[r2SCAN] tetragonal CaHfNi4Si4 (calcium hafnium nickel silicide) in #123: shear modulus = 69.2 GPa, Young's modulus = 179 GPa
[r²SCAN+U+rVV10 fit to orders, mean field] tetragonal BaCaCo2O5 (barium calcium cobalt oxide) in #125: mean-field Néel temperature by the fit to orders = 961 K
[r²SCAN+D4] trigonal ZnWTe2Cl2 in #156: formation energy = -0.73 eV per atom
[PBE] tetragonal LaPd2O4 (lanthanum palladium oxide) in #88: volume = 13.3 Å³ per atom
[r2SCAN] orthorhombic sodium hexachlorozirconate in #58: volume = 26.2 Å³ per atom
[r2SCAN] Ba2AuBr2F3 in Cmme, no spin: volume = 25.2 Å³ per atom
[r2SCAN] tetragonal YAu2Ge2 (yttrium gold germanide) in #129: formation energy = -0.49 eV per atom
[r2SCAN] rock-salt titanium nitride: formation energy = -1.94 eV per atom [expt.: formation enthalpy = -334 kJ/mol]
[PBE] tetragonal CsMnF4 (cesium manganese fluoride) in #127: largest atomic moment = 3.19 μB, magnetisation = 0.43 T, lead of parallel spins over the best other order = 0.0 meV per magnetic atom [expt.: CsMnF4 (phase not stated): ordered moment = 4.04 μB (powder, for Mn, neutron diffraction)]
[r²SCAN+rVV10] trigonal KTlTeCl6 in #149: formation energy = -1.21 eV per atom
[PBE] trigonal Zr2NCl2 in #164: net magnetic moment = 0.00 μB per atom
[r²SCAN+U] LiMoO2 in Pmmn: largest atomic moment = 1.65 μB, magnetisation = 0.00 T